Simulation summary

At the HSE06 + spin-orbit coupling level, perovskite SrTaO2N shows an intrinsic σ/τ at 900 K of 7.8e-05 ×10¹⁸ per Ω m s.
At the r2SCAN meta-GGA level, Y2PtAuIn4 (Amm2) shows an electric field gradient Vzz at Pt of 12.2 ×10²¹ V/m², an asymmetry parameter of the electric field gradient at Pt of 0.09, an electric field gradient Vzz at Au of 11.4 ×10²¹ V/m², an asymmetry parameter of the electric field gradient at Au of 0.44, an Au quadrupolar coupling magnitude of 151 MHz and a highest nuclear quadrupole resonance frequency of gold of 77.8 MHz.
According to r²SCAN+rVV10, K2IrBr6 (C2/m) has a Fermi-level density of states g(EF) in the presence of SOC of 0.11 per eV per atom.
According to r²SCAN + spin-orbit coupling, HfVNi2Cu2Al2 (P-4m2) has a m_orb(Ni) for M ∥ c of -0.002 μ_B and an orbital moment μL of Ni for b-axis magnetisation of -0.004 μ_B.
At the r2SCAN meta-GGA level, CaIr on amorphous SiO2 (remark: a learned potential made the glass) shows an unrelaxed W_sep of 1.884 J/m².
According to r²SCAN + spin-orbit coupling, Y2TiCo16 (R3m) has a MAE density of 0.51 MJ/m³, a magnetocrystalline energy of 0.049 meV per magnetic atom, a magnetic anisotropy field HK of 1.1 T, a magnetic hardness parameter κ of 0.66 and a BH_max limit of 294 kJ/m³.
At the r²SCAN + spin-orbit coupling level, Sr6SbP3 (P21/m) (remark: The undoped crystal's own electrons and holes change the coefficient by 10 μV/K or more up to 10¹⁸ per cm³ at 900 K, and the second set's often at heavier doping and lower temperature too. Those values hang on the gap, and on giving electrons and holes the same relaxation time. r2SCAN usually makes a gap too narrow. HSE06 gives these bands a gap of 1.28 eV) shows an intrinsic Seebeck coefficient at 600 K with DOS scattering of -244 μV/K and an intrinsic Seebeck coefficient at 900 K with DOS scattering of 202 μV/K.
According to r2SCAN meta-GGA, La3BeInS7 (P63) has a h⁺ polaron eff. mass of 2.4 m_0.